Simulation summary

Calculations on CaOS3Sb2 [Cm] with r2SCAN yield a wavenumber of the lowest-lying optical phonon at the Brillouin zone centre (negative if imaginary) of -93.47 1/cm, a one-third of the trace of the high-frequency dielectric tensor of 6.065 and a mean long-wavelength refractive index of 2.463. Calculations on BIn4Sb5 [Imm2] (under biaxial strain of +0.5% in the (001) plane) with PBEsol yield a wavenumber of the lowest-lying optical phonon at the Brillouin zone centre (negative if imaginary) of 32.94 1/cm.